DFT results

According to mBEEF, a neutral Mg-on-Nb antisite defect (6-fold site) in Mg2Nb2O7 (P-1) (supercell of 44 atoms) has a total magnetization of the cell of 2.999 μB and a largest on-site spin moment of 1.179 μB.
At the DFT (PBEsol) level, a neutral H vacancy in RbAlSbH (R3m) (32-atom cell) shows a total magnetization of the cell of 1 μB and a largest on-site spin moment of 0.196 μB.
According to PBEsol+SOC, a vanadium-for-La substitution in rhombohedral lanthanum aluminium oxide (on 1 of 8 sublattice sites) has a total magnetization of the cell of 1.998 μB, a largest on-site spin moment of 1.814 μB and a largest single-atom μ_orb (magnitude) of 0.029 μB.
According to DFT (r2SCAN), a neutral missing I atom (site 2 of 2) in InGeI3 (Cmcm) (supercell of 30 atoms) (remark: doubtful) has a total magnetization of the cell of 0.500 μB and a largest on-site spin moment of 0.055 μB.
At the vdW-DF-cx level, a Cl-for-O substitution in Sr3CaIrO6 (R-3c) (on 1 of 24 sublattice sites) shows a total magnetization of the cell of 2.985 μB and a largest on-site spin moment of 0.543 μB.
At the vdW-DF2 level, a Ba-for-K substitution in KGaH (C2/m) (on 1 of 24 sublattice sites) (remark: doubtful) shows a total magnetization of the cell of 0.006 μB and a largest on-site spin moment of 0.000 μB.
At the DFT-LDA level, a Fe-for-Zn substitution (next to 1 Se and 3 Te) in MgZn3Se2Te2 (P3m1) (on 1 of 12 sublattice sites) shows a total magnetization of the cell of 4.079 μB and a largest on-site spin moment of 3.445 μB.
At the DFT (PBEsol) level, a Se-for-F substitution in rutile magnesium difluoride (P42/mnm) (1-in-16 doping, with -1% equibiaxial strain parallel to (001)) shows a total magnetization of the cell of 1 μB and a largest on-site spin moment of 0.506 μB.